Within r2SCAN, MgCrO4 (space group I41/a) is found to have a density ρ of 3.75 g/cc, an energy relative to the most stable decomposition products of 134 meV atom⁻¹ and an E_coh per atom of 4.89 eV per atom.
Within r2SCAN, Sc6As5Se (space group C2/m) is found to have a density ρ of 4.89 g/cc, an energy relative to the most stable decomposition products of -4 meV atom⁻¹, an E_coh per atom of 5.09 eV per atom and a density of states at the Fermi level of 0.19 per eV per atom.
Within r2SCAN, K3Ta2O7 (space group I4/mmm) is found to have a density ρ of 5.66 g/cc, an energy relative to the most stable decomposition products of 63 meV atom⁻¹, an E_coh per atom of 5.79 eV per atom and a density of states at the Fermi level of 0.17 per eV per atom.
Within r2SCAN, GdNiGa3Ge (space group I4mm) is found to have a density ρ of 7.87 g/cc, an energy relative to the most stable decomposition products of 31 meV atom⁻¹, an E_coh per atom of 4.04 eV per atom and a density of states at the Fermi level of 0.36 per eV per atom.
Ba16O15Cl (space group Im-3m) was studied in r2SCAN0, where its density ρ equals 5.94 g/cc and its energy relative to the most stable decomposition products equals 43 meV atom⁻¹.
Within r2SCAN, La6NbO12 (space group R-3) is found to have a density ρ of 6.08 g/cc, an energy relative to the most stable decomposition products of 51 meV atom⁻¹, an E_coh per atom of 6.86 eV per atom and a density of states at the Fermi level of 0.52 per eV per atom.
RbNaTiO3 (space group C2/c) was studied in r2SCAN, where its density ρ equals 3.80 g/cc, its energy relative to the most stable decomposition products equals -23 meV atom⁻¹ and its E_coh per atom equals 5.17 eV per atom.
ordered Hf0.2Ti0.8Te2 (space group P-3m1) was studied in r2SCAN+rVV10, where its density ρ equals 6.52 g/cc, its energy relative to the most stable decomposition products equals 6 meV atom⁻¹, its E_coh per atom equals 4.28 eV per atom and its density of states at the Fermi level equals 0.38 per eV per atom.